First-principles data

formula  symmetry  system  method  charge-state transition level (+/0) referenced to the VBM [eV]
wurtzite GaN  P63mc, no. 186  O_N–Fe_Ga center  DFT-r2SCAN  1.71